Simulation summary

| compound | symmetry | system | functional | result |
|---|---|---|---|---|
| PdPtAl | Pnma, no. 62 | - | r2SCAN | shear modulus 64.4 GPa; Young's modulus 175 GPa; Poisson ratio 0.36; density 12.6 g/cm³; hydrostatic bulk modulus 201 GPa; universal anisotropy index 0.28 |
| GdCd2 | P6/mmm, no. 191 | - | r2SCAN | volume 25 Å³ per atom |
| Y5Sc4In4 | I4/m, no. 87 | - | r2SCAN | reflectance (450 nm) 46 %; reflectance (550 nm) 51 %; reflectance (633 nm) 57 %; reflectance (650 nm) 58 % |
| KCaNdCl6 | P-31c, no. 163 | - | r2SCAN+rVV10 shifted to the HSE06 gap | refractive index at long wavelengths 1.65; electronic permittivity 2.71; refractive index at 589 nm 1.67; birefringence at long wavelengths 0.022; birefringence at 589 nm 0.024; Abbe number 42 |
| SrBi4Fe4TiO15 | Cm, no. 8 | - | r2SCAN+U | energy of formation -1.9 eV per atom |
| AgBSe2 | Pna2_1, no. 33 | - | r2SCAN | bulk modulus 79 GPa |
| Rb4Sb2S5 | Cm, no. 8 | - | r2SCAN+rVV10 | energy above hull 31 meV/atom; cohesive energy 3.24 eV/atom; density 3.33 g/cm³; formation energy with spin-orbit coupling -1.025 eV/atom |
| Ac2NiNpO8 | P-1, no. 2 | - | r2SCAN+U | hole mass (at 18° from [1−10]) 2.2 m_e; hole mass (at 12° from c) 6.3 m_e; hole mass (at 27° from a) 14 m_e |
| Sr2ZnSnSe5 | Cmc21 | 119Sn Mössbauer spectrum | r2SCAN+rVV10 | isomer shift against CaSnO3 or SnO2 (Sn) 1.48 mm/s; quadrupole splitting (Sn) 0.56 mm/s; field gradient Vzz (Sn) -6.72 ×10²¹ V/m²; field gradient's asymmetry (Sn) 0.27 |
| Ca2MoF8 | C2/m | - | r2SCAN+U | mean Bader charge (Ca) 1.70 e; mean Bader charge (Mo) 2.65 e; mean Bader charge (F) -0.76 e |
| CeRu4B4 | I4_1/acd, no. 142 | - | r2SCAN | resistivity times mean free path along worst axis 96.7 ×10⁻¹⁶ Ω m² |
| Hf2TaNi | P4/mmm, no. 123 | - | r2SCAN | volume 18 Å³ per atom |